First-principles data

stannite-type Cu2ZnSnS4, Rh replacing Sn, substitution level 1/5 by r2SCAN => ΔE_sub 1.34 eV
UPS (space group P4/nmm), As replacing S, substitution level 1/8 by MS-B86bl (remark: doubtful: it includes the strain energy of another functional's geometry) => ΔE_sub 1.33 eV
NaBiZr2O6 (space group R3), Sb replacing Bi, substitution level 1/4 by PBEsol => ΔE_sub 0.15 eV
stannite-type Cu2CdSnSe4, Mn replacing Sn, substitution level 1/4 by r2SCAN => ΔE_sub -0.32 eV
V2WMoSi8 (space group P2/m), Nb substituting for V (site 2 of 2), 1 in 4 by r2SCAN => ΔE_sub 0.07 eV
TiPdNi2Ge2 (space group P4mm), Zn substituting for Ge (next to 4 Ni, 4 Pd and 1 Ti), 1 in 8 by r2SCAN => ΔE_sub 0.54 eV
GaAlPAs (space group P3m1), Si replacing P, substitution level 1/9 by HSE06 (remark: doubtful: it includes the strain energy of another functional's geometry) => ΔE_sub 2.68 eV
Ga4AlP3As2 (space group R3m), In substituting for Ga (site 1 of 4), 1 in 16 by PBEsol => ΔE_sub 0.60 eV
NbIrCo2 (space group P4/mmm), Fe replacing Co, substitution level 1/16 by MACE-MPA-0 (machine-learned potential) => ΔE_sub 0.21 eV
stibnite Sb2S3 (space group Pnma), Zn replacing Sb (5-fold site), substitution level 1/16 by r²SCAN+D3(BJ) => ΔE_sub 0.40 eV
MgO2 (space group Pa-3), Re substituting for Mg, 1 in 8 by MACE-MPA-0 (machine-learned potential) => ΔE_sub 1.68 eV
Ta4WSe10, Bi replacing Ta (site 4 of 4) in a sheet, substitution level 1/8 by PBEsol => ΔE_sub 3.26 eV
Cu3AsS4 (space group I-42m), C substituting for S, 1 in 16 by HSE06 (remark: doubtful: it includes the strain energy of another functional's geometry) => ΔE_sub 4.58 eV
K2NiF4-type Ca2SiO4, S replacing O (next to 2 Si), substitution level 1/20 by r²SCAN+rVV10 => ΔE_sub 6.63 eV
RhPd3 (space group I4/mmm), Co substituting for Pd (site 1 of 2), 1 in 24 by r2SCAN => ΔE_sub -0.10 eV
Mg3Ga13 (space group Amm2), Al replacing Ga (site 3 of 7), substitution level 1/26 by MACE-MPA-0 (machine-learned potential) => ΔE_sub 0.14 eV
Hf2VTe6 (space group P-1), Fe replacing vanadium, substitution level 1/4 by rVV10 => ΔE_sub 0.95 eV
anti-CdI2-type Ti2O (space group P-3m1), Nb substituting for Ti, 1 in 18 by r2SCAN => ΔE_sub 1.12 eV
SrLa3Ti4O12 (space group Pmm2), F substituting for O (site 2 of 6), 1 in 24 by r2SCAN => ΔE_sub 1.02 eV
RbZnInAs2 (space group C2/m), Ga substituting for Zn, 1 in 6 by MACE-MPA-0 (machine-learned potential) => ΔE_sub 0.10 eV
Ti10Sn7 (space group P-31m), Zr replacing Ti (14-fold site), substitution level 1/20 by r²SCAN+SOC => ΔE_sub -0.14 eV
1T-HfTe2 (space group P-3m1), I replacing Te, substitution level 1/18 by LDA (remark: doubtful: it includes the strain energy of another functional's geometry) => ΔE_sub -0.63 eV
Ti8C4O3 (space group C2/m), Si substituting for C (site 3 of 3), 1 in 8 by HSE06 => ΔE_sub 4.07 eV
CaAu2Ge2 (space group I4/mmm), As replacing Ge, substitution level 1/10 by r2SCAN => ΔE_sub -0.10 eV